According to HSE06 ΔSCF on r2SCAN geometries, an O atom (neighbours Ga at 1.75 Å (which has 3 O), Ga at 1.81 Å (4 O); 2.66 Å from the defect) at an O vacancy (charge +2; the missing O was bonded to 3 Ga; nearest metals Ga at 2.4 Å, Ga at 2.5 Å, Ga at 2.7 Å, Ga at 3.1 Å and Ga at 3.7 Å) in amorphous Ga2O3 (a-Ga2O3) (remark: not checked against measurements; a learned potential made the glass; includes a lasting rearrangement of the glass; without the cell's charged background, about 0.2 eV higher per unit of positive charge) has an O 1s BE shift vs. mean O BE of the defect-free film of -0.63 eV. At the r2SCAN ΔSCF on r2SCAN+rVV10 geometries level, an O atom (in CH3AlClO3; bonded to H and O; accepting an H bond from O, donating an H bond to Cl) of the adsorbed product of the step O-AlMeCl* + O3 → O-AlCl(CH2-OOOH)* (earlier: AlMe2Cl monomer binds at O-H and loses Me as CH4) on hydroxylated α-Al2O3(0001), with 15.3 bridging OH per nm² (coverage 0.73 per nm²) (remark: not checked against measurements; the product may have lower forms; less sure, as electrons probably drifted into a level that the hole pulls down) shows an O 1s core-level shift with respect to O bound to another O in gaseous O3 of -4.56 eV and a final-state part of ΔBE(O 1s) vs. O bonded to O in O3(g) of -1.87 eV. According to HSE06 ΔSCF on r2SCAN geometries, the Ta-La pair (Ta(Hf)–La(Hf)) in HZO [Pc, monoclinic] (polar orthorhombic phase, Hf and Zr in alternate (001) planes, charge -2, atom: O with 1 Ta at 2.06 Å, 2 Zr at 2.09 to 2.33 Å, 1 La at 2.29 Å and 2 O at 2.36 to 2.40 Å, 2.1 Å from the defect) (remark: such values missed their lab check; the ground state's spin is unsure) has an O 1s binding energy shift with respect to the corresponding site in the pristine bulk of -0.22 eV and an O 1s core-level shift with respect to the site-averaged pristine bulk value of -0.46 eV. According to LAK ΔSCF on r2SCAN geometries, an O atom (neighbours Ga at 1.86 Å (which has 5 O), Ga at 1.98 Å (4 O), In at 2.07 Å (5 O); 2.44 Å from the defect) at interstitial H (charge -1; as H on metal; nearest metals Ga at 1.6 Å, Ga at 2.0 Å, Ga at 2.9 Å, Ga at 3.0 Å and In at 3.1 Å) in amorphous In-Ga-O with In:Ga = 1:2 (remark: not checked against measurements; a learned potential made the glass; usually not the lowest form at this charge; without the cell's charged background, about 0.2 eV higher per unit of positive charge) has an O 1s BE shift vs. mean O BE of the defect-free film of -0.40 eV. According to r2SCAN ΔSCF on r2SCAN+rVV10 geometries, an O atom (bonded to H and P; donating an H bond to F) of intact adsorbed BuPO3H2 on F-terminated amorphous SiO2 (4.1 F nm⁻²) (areal coverage of 0.69 per square nanometer) (remark: not checked against measurements; one small patch, and a learned potential made the glass; the surface is metastable, as it has a lower form) has a core-level O 1s binding-energy shift (relative to O bonded to H and P in gaseous BuPO3H2) of 0.95 eV, an initial-state part of the O 1s shift (relative to O bonded to H and P in gaseous BuPO3H2) of 1.87 eV and a final-state (screening) part of the O 1s shift (relative to O bonded to H and P in gaseous BuPO3H2) of -0.92 eV. At the HSE06 ΔSCF on r2SCAN geometries level, an O atom (of a hydroxyl; neighbours Ga at 2.15 Å (which has 5 O), In at 2.16 Å (5 O), In at 2.35 Å (6 O); H at 0.979 Å; 0.98 Å from the defect) at interstitial H (charge +1; as a hydroxyl; nearest metals Ga at 2.5 Å, In at 2.6 Å, In at 2.9 Å, Ga at 3.1 Å and Ga at 3.2 Å) in amorphous In-Ga oxide (In:Ga = 1:1) (remark: a learned potential made the glass; without the cell's charged background, about 0.2 eV higher per unit of positive charge) shows an O 1s BE shift vs. mean O BE of the defect-free film of 1.35 eV. According to r2SCAN ΔSCF on r2SCAN+rVV10 geometries, an O atom (bonded to 2 H, and to Hf of the surface; donating 2 H bonds to O) of intact adsorbed H2O on hydroxylated m-HfO2(001) at a bridging OH coverage of 7.6 nm⁻² (areal coverage of 0.95 per square nanometer) (remark: not checked against measurements) has a shift in O 1s core ionisation energy relative to oxygen attached to 2 H in H2O gas of -0.96 eV, an initial-state component of the O 1s binding energy shift with respect to O coordinated by 2 H atoms in gaseous H2O of 1.35 eV and a final-state contribution to the O 1s core-level shift relative to O bonded to 2 H in gas-phase H2O of -2.31 eV. According to HSE06 ΔSCF on r2SCAN geometries, the O atom (of those within 4 Å) whose 1s level changes most at an O vacancy holding one H (charge +1) in amorphous Ga-Zn-O with Ga:Zn = 2:1 (remark: not checked against measurements; a learned potential made the glass; without the cell's charged background, about 0.2 eV higher per unit of positive charge; some sites include a lasting rearrangement of the glass) has an O 1s core-level binding energy shift relative to the O average in the defect-free film, averaged over the 4 sites bonded to 1 Ga and 2 Zn of -0.23 eV. At the HSE06 ΔSCF on r2SCAN geometries level, an O atom (neighbours Zn at 2.04 Å (which has 5 O), In at 2.11 Å (6 O), In at 2.18 Å (3 O), In at 2.23 Å (6 O); 3.4 Å from the defect) at an O vacancy (charge 0; the missing O was bonded to 2 In and 2 Zn; nearest metals In at 1.4 Å, Zn at 1.7 Å, In at 2.6 Å, Zn at 2.7 Å and Zn at 3.0 Å) in amorphous In-Zn oxide (In:Zn = 1:1) (remark: not checked against measurements; a learned potential made the glass; it may ionize in a larger cell) shows an O 1s BE shift vs. mean O BE of the defect-free film of -0.04 eV. According to r2SCAN ΔSCF on HSE06 geometries, an O atom (bonded to 1 Ga at 1.81 Å, 1 In at 2.06 Å and 1 Zn at 2.08 Å; 4.4 Å from the defect's centre; 4.9 Å into the amorphous InGaZnO4 from the interface) at a Ga vacancy with added 2 H (charge +1; 2.0 Å into the amorphous InGaZnO4 from the interface) in a stack of amorphous Al2O3 on amorphous InGaZnO4 (remark: atoms' shifts narrowly missed their lab check; one small model of the interface; includes a wider rearrangement of the stack) has an oxygen 1s binding energy minus its average over the interior of the amorphous InGaZnO4 lacking the defect of -0.24 eV. According to r2SCAN ΔSCF, N on O's site next to Zr on La's site in hexagonal La2O3 [P-3m1] (charge 0, on the O site with 4 La at 2.37 to 2.45 Å, atom: O with 1 Zr at 2.05 Å and 3 La at 2.46 to 2.61 Å, 2.0 Å from the defect) (remark: such values missed their lab check) has an O 1s binding energy shift with respect to the corresponding site in the pristine bulk of 0.44 eV, an O 1s core-level shift with respect to the site-averaged pristine bulk value of 0.57 eV, an initial-state O 1s binding-energy shift with respect to the corresponding site in the pristine crystal of 0.44 eV and a final-state contribution to the O 1s core-level shift relative to the same site in the perfect crystal of 0.00 eV. According to r2SCAN ΔSCF, an O atom (bonded to 2 W at 2.03 to 2.45 Å and 2 Hf at 2.12 to 2.35 Å; 2.4 Å from the defect's centre; 1.7 Å into the orthorhombic Hf0.5Zr0.5O2 from the electrode's outer plane that the polarization points away from) at interstitial H (0.9 Å outside the electrode's outer plane that the polarization points away from) in a stack of W(001)/o-Hf0.5Zr0.5O2/W(001) capacitor with an excess of 6.0 O/nm² (remark: atoms' shifts narrowly missed their lab check; one small model of the interface; the stack has a lower, rebuilt form) has a ΔBE (O 1s, same atom, with defect minus without) of -0.08 eV. At the HSE06 ΔSCF on r2SCAN geometries level, Au on Zr's site in monoclinic ZrO2 [P21/c] (charge -3, atom: O with 3 Zr at 2.05 to 2.16 Å, 2.4 Å from the defect) (remark: such values missed their lab check) shows an O 1s binding energy shift with respect to the corresponding site in the pristine bulk of -1.28 eV and an O 1s core-level shift with respect to the site-averaged pristine bulk value of -1.03 eV. At the HSE06 ΔSCF level, an O atom (bonded to 4 La at 2.35 to 2.54 Å; 2.4 Å from the defect's centre; 3.1 Å into the amorphous La2O3 from the interface) at an O vacancy (charge +2; 3.5 Å into the amorphous La2O3 from the interface) in a stack of amorphous La2O3 on amorphous HfO2 (remark: atoms' shifts narrowly missed their lab check; one small model of the interface; includes a wider rearrangement of the stack) shows an oxygen 1s binding energy minus its average over the interior of the amorphous La2O3 lacking the defect of 0.32 eV. At the r2SCAN ΔSCF level, an O atom (of a hydroxyl; neighbours In at 2.19 Å (which has 6 O), In at 2.20 Å (6 O), In at 2.34 Å (4 O); H at 0.974 Å; 0.97 Å from the defect) at interstitial H (charge -1; as a hydroxyl; nearest metals In at 2.5 Å, Ga at 2.6 Å, In at 2.6 Å, In at 2.7 Å and In at 3.3 Å) in amorphous In-Ga oxide (In:Ga = 2:1) (remark: a learned potential made the glass; metals trap two of the electrons, and in HSE06 such forms are almost never as stable as charge +1; without the cell's charged background, about 0.2 eV higher per unit of positive charge) shows an O 1s BE shift vs. mean O BE of the defect-free film of 0.99 eV. At the LAK ΔSCF on r2SCAN geometries level, an O atom (neighbours Ga at 1.86 Å (which has 4 O), Ga at 1.88 Å (4 O), Zn at 2.04 Å (4 O); 3.5 Å from the defect) at an O vacancy (charge 0; the missing O was bonded to 2 Ga and 1 Zn; nearest metals Ga at 1.2 Å, Ga at 1.7 Å, Zn at 2.7 Å, Ga at 3.1 Å and Zn at 3.3 Å) in amorphous Ga-Zn-O with Ga:Zn = 1:1 (remark: not checked against measurements; a learned potential made the glass) shows an O 1s BE shift vs. mean O BE of the defect-free film of 0.28 eV.